r²SCAN predicts that cubic IrReMoGe in F-43m, No. 216 has a density of 15.38 g/cm³, a mean distance to the nearest neighbour of 2.677 Å, a lattice constant a of 6.182 Å and a mean distance from the Re site to its 8 nearest neighbours of 2.677 Å.

r²SCAN predicts that orthorhombic InCr2NbB4 in Pmmm, No. 47 has a density of 7.207 g/cm³, a mean distance to the nearest neighbour of 2.027 Å, a lattice constant a of 3.015 Å, a lattice constant b of 3.084 Å, a lattice constant c of 8.796 Å and a mean distance from the Nb site to its 12 nearest neighbours of 2.387 Å.

GGA-PBEsol gives ScPt2Co in P4/mmm a density of 14.13 g/cm³, a mean distance to the nearest neighbour of 2.730 Å, a lattice constant a of 3.895 Å, a lattice constant c of 3.827 Å and a mean distance from the Pt site to its 12 nearest neighbours of 2.738 Å.

r²SCAN gives rhombohedral Al7PAs2Sb4 in R3m, No. 160 a density of 3.875 g/cm³, a mean distance to the nearest neighbour of 2.525 Å, a lattice constant a of 4.199 Å, a lattice constant c of 72.14 Å and a mean distance from the Al site to its 4 nearest neighbours of 2.575 Å.

r²SCAN gives tetragonal HfCa3GeO7 in I4mm, No. 107 a density of 5.290 g/cm³, a mean distance to the nearest neighbour of 2.038 Å, a lattice constant a of 3.952 Å, a lattice constant c of 19.42 Å and a mean distance from the Ca site to its first shell of neighbours of 2.698 Å.

GGA-PBEsol gives tetragonal titanium dioxide (TiO2) in P41212, No. 92 a density of 1.827 g/cm³, a mean distance to the nearest neighbour of 1.806 Å, a lattice constant a of 5.900 Å, a lattice constant c of 8.343 Å and a mean distance from the Ti site to its 4 nearest neighbours of 1.807 Å. As measured, TiO2 (rutile, P42/mnm) has a density of 4.26 g/cm³ (white pigment).

GGA-PBEsol predicts that trigonal ZrCr4Se8 in P-3m1, No. 164 has a density of 6.123 g/cm³, a mean distance to the nearest neighbour of 2.512 Å, a lattice constant a of 7.093 Å, a lattice constant c of 5.795 Å and a mean distance from the Zr site to its 8 nearest neighbours of 2.729 Å.

r²SCAN predicts that Ta4V6GaSi in P-3m1 has a density of 10.57 g/cm³, a mean distance to the nearest neighbour of 2.583 Å, a lattice constant a of 4.917 Å, a lattice constant c of 8.459 Å and a mean distance from the Ga site to its 12 nearest neighbours of 2.741 Å.